DFT results

crystal & system & functional & remark & direct multiphonon capture cross-section at 300 K (electron capture at charge +4) [cm²] & direct multiphonon capture cross-section at 150 K (electron capture at charge +4) [cm²] & direct multiphonon capture cross-section at 450 K (electron capture at charge +4) [cm²] & direct multiphonon capture coefficient at 300 K (electron capture at charge +4) [cm³/s] & activation energy of the capture cross-section near 300 K (electron capture at charge +4) [eV] \\
\hline
m-HfO$_2$ & C$_{\mathrm{O}}$, at the O site with 3 Hf neighbors (average distance 2.08 Å), spin moment 0 μB in the +4 charge state and 1 μB in the +3 charge state, with the +3 charge state in a metastable structure & HSE06 + one-dimensional multiphonon theory & it has rearranged away from the named sites; other routes probably dominate; depends on where the coupling is taken; such values missed their lab check badly, and real capture can be far faster & 2e-21 & 8.8e-22 & 8.6e-21 & 1.8e-14 & 0.07 \\